Calculated properties

HfZrCSb (space group #186) by DFT (PBEsol) -> volume 17.2 Å³ per atom
MgZnO2 (space group P-4m2), at 10 GPa by DFT (PBEsol) -> volume 11.1 Å³ per atom